DFT results

Mg4TeSeS10 [P-1]; PET-OMat-S (machine-learned potential); G_VRH: 20.47 GPa; VRH Young's modulus: 52.17 GPa; Γ-point frequency of the computational cell's topmost phonon branch: 511.4 cm⁻¹; Poisson's ratio (Hill): 0.274; polycrystalline longitudinal elastic wave velocity vl: 4.724 km/s; vt (polycrystal): 2.636 km/s